Computed values

crystal & symmetry & case & functional & remark & top optical phonon [cm-1] \\
\hline
Rh3Nb2Mn & P4/mmm, no. 123 & - & SevenNet-l3i5 (machine-learned potential) & not the ground state; doubtful: it relaxed to a cell whose proportions differ from the given one's by over 8%; without LO-TO splitting & 248 \\
Ca2AuZn3 & Cm & - & PET-OMat-S (machine-learned potential) & without LO-TO splitting & 187 \\
MoYGe & P4/nmm, no. 129 & using the YTaGe cell parameters & HISS & doubtful; without LO-TO splitting & 254 \\
PbLa2SrO6 & R-3, no. 148 & - & SevenNet-l3i5 (machine-learned potential) & without LO-TO splitting & 526 \\
AlInN2 & Pmn21 & - & r²SCAN & without LO-TO splitting & 741 \\
MoSi2-type AlAu2 & I4/mmm, no. 139 & under biaxial strain of +1% in the (001) plane & HSE12 & without LO-TO splitting & 184 \\
PbSn2Ca3Te6 & C2/m, no. 12 & under biaxial strain of +0.5% in the (001) plane & HSE06 & without LO-TO splitting & 162 \\
HfZr2N & Immm & - & r²SCAN & without LO-TO splitting & 555 \\
SrCo2Sn2 & I4/mmm & - & HSE06 & without LO-TO splitting & 257 \\
In2AlBaGe & Imm2, no. 44 & - & PBEsol & without LO-TO splitting & 211 \\
YCuTl5 & P4/mmm & on the lattice of YCuIn5 & HSE06 & without LO-TO splitting & 156 \\
TaScMg2O6 & R3, no. 146 & - & MACE-MPA-0 (machine-learned potential) & without LO-TO splitting & 758 \\
ottemannite (Sn2S3) & - & - & PBEsol & without LO-TO splitting & 309 \\
BAl3N2As2 & P3m1, no. 156 & - & PBEsol & without LO-TO splitting & 753 \\
BiAuSrBa & F-43m, no. 216 & - & r²SCAN & without LO-TO splitting & 99 \\
CuYOTe & P4/nmm, no. 129 & pressurized to 5 GPa & PET-OMat-S (machine-learned potential) & without LO-TO splitting & 503 \\
La2Sc3P4As & Imm2 & +0.8% biaxial strain in the (010) plane & PBEsol & without LO-TO splitting & 319 \\
Sn3Rh5 & Cmmm, no. 65 & - & PET-OMat-S (machine-learned potential) & without LO-TO splitting & 237 \\
InSc2Ag & P4/mmm, no. 123 & - & r²SCAN & without LO-TO splitting & 238 \\
VSc3O4Br4 & Fmm2, no. 42 & pressurized to 1.5 GPa & rVV10 & without LO-TO splitting & 643 \\
Tl3InP2As2 & C2 & - & PET-OMAD-S (machine-learned potential) & without LO-TO splitting & 301 \\
BaSe2S & P-421m, no. 113 & -1% [100] uniaxial strain & PET-OMat-S (machine-learned potential) & without LO-TO splitting & 349 \\
YGe3 & Cmcm, no. 63 & under biaxial strain of +2.4% in the (010) plane & PBEsol & without LO-TO splitting & 251 \\
InK5O2S & P4/mmm, no. 123 & - & SevenNet-l3i5 (machine-learned potential) & without LO-TO splitting & 435 \\